Computed values

## a-InGaZnO4 (cooling rate 270 K/ps), H atom (of a hydroxyl; nearest O at 0.967 and 2.32 Å; its O has In at 2.22 Å (which has 6 O), In at 2.24 Å (3 O), Zn at 2.24 Å (5 O)) at interstitial H (charge -1; as a hydroxyl; nearest metals Zn at 2.5 Å, In at 2.5 Å, In at 2.7 Å, Zn at 2.7 Å and Zn at 2.8 Å)
HSE06 on r²SCAN geometries results
remark: such values missed their lab check, which had only other elements; a learned potential made the glass; the structure isn't a minimum in HSE06; it may ionize in a larger cell; metals trap two of the electrons, and in HSE06 such forms are almost never as stable as charge +1; includes a lasting rearrangement of the glass
²H QCC (C_Q): 0.300 MHz
η_Q: 0.04